With r²SCAN on HSE06 geometries, we obtain for Zrᵢ in baddeleyite (zirconia) (charge +3, spin 1/2, about C1 symmetry, nucleus: Zr with 7 O at 2.01 to 2.26 Å, 2.96 Å from the atom with the most spin) (remark: hardly checked against measurements for such a metal; much of the isotropic part may be the PAW potential's error; the isotropic part is numerically unsure by about 3 MHz; the orbital term is left out, and may be large; the isotropic part lacks core polarization; in a test radical the isotropic part was over 25% off the all-electron value) an isotropic ⁹¹Zr hyperfine coupling a of 5.09 MHz.
Calculations on substitutional N at the O site in a-InGaZnO with In:Ga:Zn = 2:1:2 (O site with Zn–O = 2.01 Å and In–O = 2.08, 2.19, 2.24 Å before defect formation) with HSE (remark: a learned potential made the glass; not checked against measurements, and a related check on crystals missed; a single hole may be bound too weakly; one site in one model) yield a transition level below conduction band (+1/0) of 0.27 eV, a transition level below conduction band (0/-1) of 1.07 eV, a transition level above valence band (+1/0) of 2.11 eV and a transition level above valence band (0/-1) of 1.32 eV.
With r²SCAN ΔSCF on r²SCAN+rVV10 geometries, we obtain for an N atom (bonded to N and O) of intact adsorbed N2O on amorphous Al2O3 with 7.2 F per nm² (coverage 0.90 per nm²) (remark: not checked against measurements; one small patch, and a learned potential made the glass; the surface is metastable, as it has a lower form; less sure, as electrons probably drifted into a level that the hole pulls down) a core-level N 1s binding-energy shift (relative to N bonded to N and O in gaseous N2O) of 0.34 eV and a final-state (screening) part of the N 1s shift (relative to N bonded to N and O in gaseous N2O) of -1.45 eV.
With harmonic transition-state theory on r²SCAN+rVV10//rev-vdW-DF2, we obtain for the reaction ring-C6* → chain-C6* on Al-terminated θ-CuAl2(001) (chain-C6: a chain of bare carbon atoms, ring-C6: a ring of bare carbon atoms) (remark: the same calculation in rev-vdW-DF2 missed its lab check on barriers; the surface itself rearranges) a log10 of the forward rate constant in s⁻¹ (200 °C) of 0.8, a log10 of the forward rate constant in s⁻¹ (300 °C) of 3.1 and a log10 of the forward rate constant in s⁻¹ (400 °C) of 4.7.
With r²SCAN-D4//ωB97X-D3(BJ), we obtain for the gas-phase dipolar dissociation Sc(SiH₃)₃ + e⁻ → Sc(SiH₃)₂⁺ (rearranged) + SiH₃⁻ + e⁻ (remark: not checked against measurements) a thermochemical threshold energy at 0 K of 6.68 eV.
Calculations on the (V_Ge + F_O) complex in rutile germanium dioxide (charge -3, atom: O with 2 Ge at 1.75 to 1.76 Å, 2.0 Å from the defect) with r²SCAN yield a Bader charge of O (ground state) of -1.27 e and a change in the Bader charge of O (from the perfect crystal) of 0.02 e.
With BEEF-vdW on rescaled rev-vdW-DF2 geometries, we obtain for one F atom replacing one Si atom 1.9 Å under the Si-terminated (10-12) face of TaSi₂ (relaxed F position: off-site) (remark: the same calculation in rev-vdW-DF2 missed its lab check on pure metals) a substitution energy (F taken from gaseous HF minus ½ H2, Si returned to solid Si) of 1.65 eV and a segregation energy (from the like site 4.2 Å deep, negative if this site is favored) of -1.53 eV.
Calculations on Cu_Ga in β-gallium oxide (space group C2/m) (Ga(oct) site, charge state 0, spin S = 2/2, [defect] = 1 × 10²⁰ cm⁻³, directional average) with r²SCAN + T-matrix and Boltzmann transport (remark: this method missed its lab check; leaves out scattering by the defect's spin or reorientation) yield a lattice thermal conductivity at 300 K (with only the defect's mass change) of 18.7 W/(m K) and a lattice thermal conductivity at 300 K (with only the defect's force-constant change) of 18.3 W/(m K).